Sn3Rh4Sr2Sb (space group No. 115), (101)-oriented surface, a half layer of Sr termination above RhSn by r²SCAN -> E_vac − E_F 3.1 eV
EuPd2P2 (space group I4/mmm), (001) surface, ending in half a plane of P over Eu by r²SCAN -> E_vac − E_F 3.4 eV
CuIr2Ba (space group No. 160), (10-11)-oriented surface, Ir termination above Ir and Ba by r²SCAN -> E_vac − E_F 4.3 eV
Ni3CoSi4 (space group No. 6), (100)-oriented surface, Si termination above CoNi by r²SCAN -> E_vac − E_F 5.0 eV
antiperovskite AuCa3N, (100)-oriented surface, Ca2N termination above CaAu by r²SCAN -> E_vac − E_F 2.9 eV
skutterudite Ru4CeP12, (211)-oriented surface, a half layer of P termination above P, P, P and Ru2P2 by r²SCAN -> E_vac − E_F 5.0 eV
Al3Ca2Si4 (space group No. 36), (010)-oriented surface, Al termination above 2 Si by r²SCAN -> E_vac − E_F 3.9 eV
LaBa3B24 (space group No. 123), (001)-oriented surface, Ba termination above B, 4 B, B, Ba, B, 4 B, B and Ba by r²SCAN -> E_vac − E_F 2.1 eV
Cr3Nb3N (space group No. 227), (110)-oriented surface, a half layer of Cr termination above 2 Nb by r²SCAN -> E_vac − E_F 3.8 eV
CaYAgZn (space group P4mm), (100) surface, ending in CaY over AgZn by r²SCAN -> E_vac − E_F 3.1 eV
CaNiGa2 (space group Cmcm), (001) surface, ending in Ga over CaNi by r²SCAN -> E_vac − E_F 4.2 eV
Al8Ni4Y (space group No. 139), (101)-oriented surface, a half layer of Al termination above Al and Ni2Al2 by r²SCAN -> E_vac − E_F 4.3 eV
AgCu7 (space group No. 47), (001)-oriented surface, a half layer of Ag termination above Cu by r²SCAN -> E_vac − E_F 4.3 eV
ScMg3Au2 (space group Pmc21), (011) surface, ending in half a plane of Mg over Mg, Au and Mg by r²SCAN -> E_vac − E_F 3.5 eV
Nb5Mn4P4 (space group I4/m), (110) surface, ending in Mn over Mn by r²SCAN -> E_vac − E_F 3.5 eV
SnHgCu2Te2S2 (space group No. 5), (110)-oriented surface, S termination above Cu, S and Sn by r2SCAN+rVV10 -> E_vac − E_F 5.9 eV
filled skutterudite LaRu4As12 (space group Im-3), (100) surface, ending in LaAs4 over 4 As by r²SCAN -> E_vac − E_F 4.5 eV
LaAu3Si (space group I4mm), (001) surface, ending in 2 Au over Si by r²SCAN -> E_vac − E_F 4.4 eV
YFe2B2 (space group I4/mmm), (001) surface, ending in B over 2 Fe by r²SCAN -> E_vac − E_F 5.5 eV
Ga3Co13 (space group No. 38), (111)-oriented surface, Co6Ga2 termination above Co7Ga by r²SCAN -> E_vac − E_F 4.8 eV
MoAl5 (space group P6322), (10-10) surface, ending in half a plane of Al over MoAl3 by r²SCAN -> E_vac − E_F 4.2 eV
Ce5C6Br3 (space group No. 12), (20-1)-oriented surface, Br termination above Br by r²SCAN -> E_vac − E_F 4.3 eV
TaTi7N8 (space group No. 225), (110)-oriented surface, Ti4N4 termination above Ti3TaN4 by r²SCAN -> E_vac − E_F 3.1 eV
Pd2Ca3 (space group No. 148), (11-26)-oriented surface, Ca3Pd termination above Ca3Pd4 by r²SCAN -> E_vac − E_F 2.9 eV
Nb2Sr3O7 (space group No. 139), (101)-oriented surface, O termination above Sr and O by r²SCAN -> E_vac − E_F 1.9 eV
ScPd2Ga (space group Fm-3m), (110) surface, ending in ScPd2Ga over ScPd2Ga by r²SCAN -> E_vac − E_F 4.0 eV
Ni5Pr2B4 (space group No. 12), (001)-oriented surface, Pr termination above B by r²SCAN -> E_vac − E_F 1.9 eV
L12 NbRu3 (space group Pm-3m), (100) surface, ending in 2 Ru over NbRu by r²SCAN -> E_vac − E_F 4.5 eV
Ni2BaP2 (space group No. 139), (103)-oriented surface, Ni termination above BaP2 by r²SCAN -> E_vac − E_F 3.5 eV
La6SbP2Se3 (space group No. 12), (100)-oriented surface, La termination above SbSe by r2SCAN+rVV10 -> E_vac − E_F 3.1 eV
Ni7Ge4 (space group No. 44), (103)-oriented surface, Ni7Ge3 termination above Ge by r²SCAN -> E_vac − E_F 4.9 eV
SrVN2 (space group P21/c), (100) surface, ending in Sr over N by r²SCAN -> E_vac − E_F 1.9 eV